Computed values

1. hexagonal GaCr3C2 (space group P63/mmc, No. 194): PBEsol volumetric mass density 6.89 g cm⁻³, energy relative to the most stable decomposition products 76 meV/atom, D(EF) 0.88 per eV per atom
2. TaNb2Au (space group Cmmm): LDA volumetric mass density 13.85 g cm⁻³, energy relative to the most stable decomposition products 15 meV/atom, D(EF) 0.65 per eV per atom
3. monoclinic SrSiN2 (space group P21/c, No. 14): r2SCAN volumetric mass density 4.33 g cm⁻³, energy relative to the most stable decomposition products -90 meV/atom, E_coh per atom 5.40 eV atom⁻¹
4. orthorhombic silicon monosulfide (space group Pnma, No. 62): r2SCAN+rVV10 volumetric mass density 2.59 g cm⁻³, energy relative to the most stable decomposition products 448 meV/atom, E_coh per atom 4.06 eV atom⁻¹, D(EF) 0.04 per eV per atom; vs experiment: SiS (phase not stated): density 1.853 g/cm³ (288 K)
5. FeTiTe (space group F-43m): r2SCAN+rVV10 volumetric mass density 7.77 g cm⁻³, energy relative to the most stable decomposition products 129 meV/atom, E_coh per atom 4.55 eV atom⁻¹
6. cubic VSrO3 (space group Pm-3m, No. 221): r2SCAN volumetric mass density 5.47 g cm⁻³, energy relative to the most stable decomposition products -15 meV/atom, E_coh per atom 6.04 eV atom⁻¹, D(EF) 0.27 per eV per atom
7. orthorhombic MnK2Br5 (space group Cmcm, No. 63): r2SCAN+rVV10 volumetric mass density 3.45 g cm⁻³, energy relative to the most stable decomposition products 29 meV/atom, E_coh per atom 3.05 eV atom⁻¹
8. D022 Ni3Ta: r2SCAN volumetric mass density 12.37 g cm⁻³, energy relative to the most stable decomposition products -73 meV/atom, E_coh per atom 5.79 eV atom⁻¹, D(EF) 0.36 per eV per atom
9. cubic Ag3YO4 (space group Pm-3n, No. 223): r2SCAN volumetric mass density 7.25 g cm⁻³, energy relative to the most stable decomposition products 203 meV/atom, E_coh per atom 4.14 eV atom⁻¹, D(EF) 0.38 per eV per atom
10. tetragonal CaSbS2F (space group P4/nmm, No. 129): optB86b-vdW volumetric mass density 4.00 g cm⁻³, energy relative to the most stable decomposition products 10 meV/atom, D(EF) 0.01 per eV per atom
11. monoclinic Y3GeN2 (space group C2/m, No. 12): r2SCAN+D4 volumetric mass density 5.77 g cm⁻³, energy relative to the most stable decomposition products 131 meV/atom, D(EF) 0.24 per eV per atom
12. hexagonal cobalt(II) telluride (space group P63/mmc, No. 194): r2SCAN volumetric mass density 8.30 g cm⁻³, energy relative to the most stable decomposition products 86 meV/atom, E_coh per atom 3.54 eV atom⁻¹, D(EF) 0.31 per eV per atom; vs experiment: density 8.8 g/cm³ (hexagonal, 298 K)
13. lacunar spinel Ta4GaSe8: r2SCAN volumetric mass density 8.32 g cm⁻³, energy relative to the most stable decomposition products 6 meV/atom, E_coh per atom 5.10 eV atom⁻¹
14. cubic V2TiO7 (space group Pa-3, No. 205): r2SCAN volumetric mass density 2.77 g cm⁻³, energy relative to the most stable decomposition products -18 meV/atom, E_coh per atom 6.14 eV atom⁻¹
15. KMgAsO4 (space group R-3): r2SCAN volumetric mass density 3.22 g cm⁻³, energy relative to the most stable decomposition products -50 meV/atom, E_coh per atom 4.55 eV atom⁻¹
16. tetragonal Mg12Y (space group I4/mmm, No. 139): r2SCAN volumetric mass density 2.06 g cm⁻³, energy relative to the most stable decomposition products 7 meV/atom, E_coh per atom 1.92 eV atom⁻¹, D(EF) 0.38 per eV per atom
17. alpha-strontium metatantalate: r2SCAN volumetric mass density 7.64 g cm⁻³, energy relative to the most stable decomposition products -30 meV/atom, E_coh per atom 7.16 eV atom⁻¹
18. rhombohedral Lu4S3 (space group R-3m, No. 166): r2SCAN+rVV10 volumetric mass density 8.98 g cm⁻³, energy relative to the most stable decomposition products 8 meV/atom, E_coh per atom 5.72 eV atom⁻¹, D(EF) 0.32 per eV per atom
19. orthorhombic InCd3Rb2 (space group Pmma, No. 51): r2SCAN volumetric mass density 5.01 g cm⁻³, energy relative to the most stable decomposition products 32 meV/atom, E_coh per atom 1.29 eV atom⁻¹, D(EF) 0.41 per eV per atom
20. orthorhombic Zn2CdMg2Se5 (space group Imm2, No. 44): r2SCAN+rVV10 volumetric mass density 4.56 g cm⁻³, energy relative to the most stable decomposition products 19 meV/atom, E_coh per atom 3.22 eV atom⁻¹
21. MgNb2O6 (space group Pbcn): r2SCAN volumetric mass density 4.98 g cm⁻³, energy relative to the most stable decomposition products -57 meV/atom, E_coh per atom 6.51 eV atom⁻¹; vs experiment: density 4.99 g/cm³ (magnocolumbite)
22. hexagonal ZnCaGe (space group P63/mmc, No. 194): r2SCAN volumetric mass density 4.50 g cm⁻³, energy relative to the most stable decomposition products 28 meV/atom, E_coh per atom 3.08 eV atom⁻¹, D(EF) 0.23 per eV per atom
23. YZr3N4 (space group Pm-3m): r2SCAN volumetric mass density 6.90 g cm⁻³, energy relative to the most stable decomposition products 51 meV/atom, E_coh per atom 6.96 eV atom⁻¹, D(EF) 0.28 per eV per atom
24. hexagonal PbZnBa (space group P63/mmc, No. 194): r2SCAN+rVV10 volumetric mass density 7.04 g cm⁻³, energy relative to the most stable decomposition products 28 meV/atom, E_coh per atom 2.88 eV atom⁻¹, D(EF) 0.14 per eV per atom